Simulation summary

Task: estimate the DD-PBE0 on HSE06 geometries result for an Al vacancy paired with the H interstitial (V_Al–H_i) in θ-Al2O3 in C2/m (charge -1, spin 1/2, on the Al site with 4 O at a mean 1.77 Å, about Cs symmetry, nucleus: Al with 4 O at 1.73 to 1.79 Å, 3.19 Å from the atom with the most spin) (remark: the isotropic part lacks core polarization).
Answer: isotropic hyperfine parameter a for ²⁷Al -0.42 MHz and b(²⁷Al) = (A_∥ − A_iso)/2 0.60 MHz

Task: estimate the r2SCAN on HSE06 geometries result for C at the N position paired with Mg at the Al position (CN–MgAl) in AlN (charge -1, spin 1/2, about C3v symmetry, nucleus: Al with 3 N at 1.89 to 1.92 Å and 1 C at 1.91 Å, 1.91 Å from the atom with the most spin, mean of 3 alike) (remark: the isotropic part lacks core polarization).
Answer: isotropic hyperfine parameter a for ²⁷Al -31.8 MHz and b(²⁷Al) = (A_∥ − A_iso)/2 1.63 MHz